Simulation summary

HISS+SOC gives dolomite-type SrMgC₂O₆ a computed energy gap of 8.1 eV. DFT-r2SCAN predicts that TaNi₂Ag (P4/mmm) (constrained to the VNi₂Ag lattice) has a DOS near EF (about ±0.2 eV) of 0.650 states/eV per atom. PET-OMAD-S (machine-learned potential) gives Sc₄SnC₂Sb (P6̄m2) a Voigt–Reuss–Hill shear modulus of 55.78 GPa, a VRH-averaged elastic modulus E of 139.0 GPa, a stiffness matrix element C11 of 166.1 GPa, a stiffness matrix element C12 of 62.66 GPa, a stiffness matrix element C13 of 43.63 GPa and a stiffness matrix element C33 of 188.1 GPa. DFT-PBEsol predicts that ordered Mg₀.₄Cd₀.₄Hg₀.₂Se₀.₂Te₀.₈ (Cm) (-3% (010) biaxial strain) has a lowest zone-centre optic mode frequency (negative when imaginary) of 19.57 cm⁻¹. DFT-r2SCAN gives Ga₃AsSb₂ (P3m1) (remark: without LO-TO splitting) a highest-frequency Γ mode without LO–TO splitting of 252 cm⁻¹. rMS-RPBEl predicts that Zr₂Bi (I4/mmm) has a DOS near EF (about ±0.2 eV) of 0.766 states/eV per atom. DFT-HSE06 predicts that ordered Ba₀.₅Sr₀.₅Ga₂S₂Se₂ (C222) (pressure: 4 GPa) has a computed energy gap of 3.2 eV. MACE-MPA-0 (machine-learned potential) predicts that KBe₄Sb₃ (P4/mmm) (remark: without LO-TO splitting) has a highest-frequency Γ mode without LO–TO splitting of 414 cm⁻¹. DFT-r2SCAN gives ordered CdS₀.₂Se₀.₆Te₀.₂ (R3m) (under uniaxial strain of -2.4% in the [112̄0] direction) a strain energy per atom of 2.396 meV per atom and a longitudinal stress in uniaxial tension (+) or compression (−) of -1.096 GPa. PET-OMat-S (machine-learned potential) predicts that Sr2Mg2Au2Si3Ge (C2) has an average volume per atom of 21 Å3/atom. evGW@r²SCAN predicts that Na₂PtSe₂ (Cmc2₁) (ε = +2.4% along [010], all other strain components zero) has a computed lowest direct bandgap of 2.889 eV. SCAN+rVV10 gives FeO (Cmc2₁) (constrained to the CoO lattice) a magnetization M of 0.0 μ_B/atom. When unstrained ZnS (β, F-43m) is measured, the band gap is 3.54 eV (300 K). evGW0@r²SCAN predicts that zinc-blende ZnS (F4̄3m) (-2% (110) biaxial strain) has a computed lowest direct bandgap of 3.759 eV. r²SCAN+D4 gives In₂Ga₃BP₆ (Pmm2) (remark: doubtful: it includes the strain energy of another functional's geometry) a formation energy of -0.3 eV per atom. DFT-r2SCAN predicts that TiAu₃ (Pm3̄m) has a magnetization M of 0.5 μ_B/atom. DFT-PBEsol gives ZrSn₃S₇Se (R3m) a directionally averaged hole effective mass (harmonic mean) of 0.920 m_0. DFT-PBEsol gives Rb₂CaMgSb₂ (P4̄m2) (remark: doubtful) an εs of 12. DFT-PBEsol gives Rh₂PtGa (P4/mmm) an average volume per atom of 14 Å3/atom. DFT-HSE06 predicts that PtMnSe₄ (P2/m) (remark: not the ground state; doubtful: it includes the strain energy of another functional's geometry) has a formation energy of -0.5 eV per atom. DFT-r2SCAN gives ZnSiS₃ (R3̄) a CBM effective mass of 0.52 m_0. DFT-HSE06 predicts that IrAgCu₂Al₄ (P3m1) has a DOS near EF (about ±0.2 eV) of 0.187 states/eV per atom. r²SCAN+D3(BJ) gives W4Se5STe2 (P1) a Se–neighbour distance averaged over the 3 closest atoms of 2.535 Å. DFT-r2SCAN gives CuCdSn2Sb4 (I-4) an average volume per atom of 32 Å3/atom. DFT-r2SCAN gives Lu₃YO₆ (P3m1) (remark: doubtful) a directionally averaged lattice thermal conductivity κL at room temperature of 3.587 W m⁻¹ K⁻¹, an in-plane (⊥ c) lattice thermal conductivity at room temperature of 3.895 W m⁻¹ K⁻¹, a c-axis lattice thermal conductivity at room temperature of 2.970 W m⁻¹ K⁻¹ and an orientation-averaged phonon thermal conductivity at room temperature for isotopically pure material of 3.589 W m⁻¹ K⁻¹.